DFT results

Within r²SCAN+rVV10 with HSE06 band edges, tetragonal ZrSiO$_4$ (110)/monoclinic In$_2$Ge$_2$O$_7$ (110) is found to have a valence band lineup (film measured from the substrate) of 0.274 eV and a conduction band lineup (film measured from the substrate) of 2.89 eV.

Within r²SCAN+rVV10, the orthorhombic Cr$_3$C$_2$ (001)/cubic Cu (111) interface, fit 4 is found to have an interfacial work of separation of 3.62 J m-2, a closest atomic contact across the interface of 2.25 Å and a contact potential difference Φ(film) − Φ(substrate) of -0.194 eV.

cubic Li$_2$O (111)/rhombohedral Ba$_3$V$_2$O$_8$ (01$\bar{1}$5), fit 2 was studied in r²SCAN+rVV10 with HSE06 band edges, where its valence band lineup (film measured from the substrate) equals 1.89 eV and its conduction band lineup (film measured from the substrate) equals 3.21 eV.

Within HSE06, Ga$_2$Mg$_3$Se$_6$ [C2] (carriers: electrons) is found to have a smallest principal electron effective mass (HSE06) of 0.20 m_e, a m$_e$* (HSE06, heaviest direction) of 0.23 m_e, an assured electron DOS mass m$_{de}$ calculated with the HSE06 hybrid functional of 0.20 m_e, a HSE06 conduction-band complexity factor of 1, an assured Fermi surface complexity factor for electrons from HSE06 of 1 and a smallest HSE06-calculated vertical energy difference between the electron band and the next band near the CB edge of 1.06 eV.

Within r²SCAN+rVV10, P42/mnm SnO2(100) on Pnma LaScO3(100) is found to have an interfacial work of separation of 2.35 J m-2, a closest atomic contact across the interface of 2.01 Å and an interface dipole of 1.52 eV.

Within a dielectric-dependent hybrid+SOC, SrSnO3/Ba0.5Pb0.5ZrO3 on SrSnO3(001) (remark: this method failed a lab check: barrier for electrons) is found to have a conduction band lineup (second layer measured from the first layer) of 0.905 eV.

monoclinic BiVO$_4$ (010)/orthorhombic Y$_3$TaO$_7$ (010) was studied in r²SCAN+rVV10 with HSE06 band edges, where its valence band lineup (film measured from the substrate) equals -0.702 eV and its conduction band lineup (film measured from the substrate) equals -2.63 eV.

The (10-12) surface of Zr10Ga3Sb3 [P-62m] was studied in r²SCAN, where its WF equals 3.91 eV.

the cubic Ag (111)/rhombohedral GeTe (11$\bar{2}$0) interface was studied in r²SCAN+rVV10 (remark: this method failed a lab check: work of separation), where its interfacial work of separation equals 1.09 J m-2.

Within r²SCAN+rVV10, the orthorhombic LiC (011)/tetragonal CaMoO$_4$ (001) interface is found to have an interfacial work of separation of 0.676 J m-2, a closest atomic contact across the interface of 1.91 Å and an interface dipole of -0.366 eV.

Within r²SCAN+rVV10, the cubic Ag (100)/tetragonal MgSb$_2$O$_6$ (100) interface (remark: this method failed a lab check: work of separation) is found to have an interfacial work of separation of 1.14 J m-2.

the cubic ScAl$_3$ (110)/tetragonal Mo$_5$Si$_3$ (110) interface was studied in r²SCAN+rVV10, where its interfacial work of separation equals 3.31 J m-2, its closest atomic contact across the interface equals 2.45 Å and its contact potential difference Φ(film) − Φ(substrate) equals -0.480 eV.

Within r²SCAN+rVV10, I4/mmm TiAl3(101) on C2/c YNbO4(010) (remark: this method failed a lab check: work of separation) is found to have an interfacial work of separation of 1.75 J m-2.

Within r²SCAN+rVV10, Ru (0001)/orthorhombic perovskite-type CaSnO$_3$ (001) (remark: this method failed a lab check: a work of adhesion's change between two substrates) is found to have an interfacial work of separation of 2.28 J m-2, a metal–substrate work of adhesion W$_a$ (not exceeding 2σ_metal) of 2.28 J m-2 and an equilibrium contact angle of 107 °.

orthorhombic NaAlF$_4$ (010)/rhombohedral GeSb$_2$Te$_4$ (0001) was studied in r²SCAN+rVV10 with HSE06 band edges, where its valence band lineup (film measured from the substrate) equals -5.27 eV and its conduction band lineup (film measured from the substrate) equals 3.79 eV.

P63mc ZnO(11-20) on Fm-3m LiBr(100) was studied in r²SCAN+rVV10 with HSE06 band edges, where its valence band lineup (film measured from the substrate) equals 0.0551 eV and its conduction band lineup (film measured from the substrate) equals -3.56 eV.

Within r²SCAN+rVV10, the hexagonal MgB$_2$ (10$\bar{1}$0)/tetragonal Co$_2$B (110) interface is found to have an interfacial work of separation of 5.29 J m-2, a closest atomic contact across the interface of 1.93 Å and a contact potential difference Φ(film) − Φ(substrate) of -0.0753 eV.

the hexagonal Pd$_2$Si (11$\bar{2}$1)/orthorhombic Mg$_2$PN$_3$ (100) interface was studied in r²SCAN+rVV10, where its closest atomic contact across the interface equals 1.79 Å and its interface dipole equals 2.26 eV.

Within r²SCAN+rVV10, the hexagonal La (0001)/trigonal BaMg$_2$As$_2$ (0001) interface (remark: this method failed a lab check: work of separation) is found to have an interfacial work of separation of 1.35 J m-2.

the orthorhombic K$_2$PtS$_2$ (001)/tetragonal ZnF$_2$ (100) interface was studied in r²SCAN+rVV10, where its interfacial work of separation equals 0.400 J m-2, its closest atomic contact across the interface equals 2.64 Å and its interface dipole equals -2.67 eV.

Within r²SCAN with hybrid band edges, Hf$_{0.9}$Sr$_{0.1}$O$_{1.9}$ deposited on 4H-SiC (remark: a learned potential made the glass) is found to have a ΔE$_v$ (barrier for holes from the semiconductor into the insulator) of 2.16 eV.

the tetragonal Ag$_2$ZnSnS$_4$ (001)/rhombohedral NaInS$_2$ (10$\bar{1}$4) interface was studied in r²SCAN+rVV10, where its interfacial work of separation equals 0.587 J m-2, its closest atomic contact across the interface equals 2.76 Å and its interface dipole equals 0.444 eV.

Within r²SCAN+rVV10 with HSE06 band edges, tetragonal CuInSe$_2$ (110)/tetragonal CuBS$_2$ (110) is found to have a valence band lineup (film measured from the substrate) of 0.927 eV and a conduction band lineup (film measured from the substrate) of -1.07 eV.

Within r²SCAN+rVV10, the tetragonal ZrGeO$_4$ (001)/tetragonal AgYTe$_2$ (100) interface, fit 2 is found to have an interfacial work of separation of 0.162 J m-2, a closest atomic contact across the interface of 3.15 Å and an interface dipole of 0.0610 eV.